According to HSE06 on r2SCAN+rVV10 geometries, a free-standing (001) film of 6 cation layers cut from polar orthorhombic (Pca21) ZrO2 (polar axis c, with 2 H2O taken up on each face and 1 × (H⁺ taken off on the positive face and H⁺ added on the negative face) per 27 Å² cell) (remark: not checked against measurements; sensitive to the arrangement of H; the k-mesh can miss a band edge) has an ionisation potential at the positive polar surface of 6.79 eV, an E_vac − E_VBM at the negative polar surface of 6.15 eV, an electron affinity (positive polarization face) of 1.40 eV, a P− surface electron affinity of 0.77 eV and a calculated bandgap (counting any surface states) of 5.38 eV.
At the one-shot HSE06 on r2SCAN+rVV10 orbitals and geometries level, an m-HfO2 (-101) slab in vacuum (P21/c, 8 cation layers) (1 O replaced by 2 F apiece on each surface per 35 Å² cell) (remark: not checked against measurements; the k-mesh can miss a band edge) shows a two-surface average ionization energy (IE) of 9.47 eV, an electron affinity averaged over both surfaces of 3.54 eV and a calculated bandgap (counting any surface states) of 5.93 eV.
At the r2SCAN+rVV10 level, a substrate-free Hf0.5Zr0.5O2 film with a thickness of 8 cation layers, cut parallel to the (101) plane of the polar Pca21 crystal (polar along c, Hf and Zr ordered in alternate layers, after adsorption of 3 H2O on each face of the 37 Å² cell) (remark: not checked against measurements; it may have no barrier to the lower form; sensitive to the arrangement of H; only metastable; the k-mesh can miss a band edge) shows an ionisation potential at the positive polar surface of 3.79 eV, an E_vac − E_VBM at the negative polar surface of 6.64 eV, an electron affinity (positive polarization face) of 0.87 eV, a P− surface electron affinity of 3.72 eV and a calculated bandgap (counting any surface states) of 2.92 eV.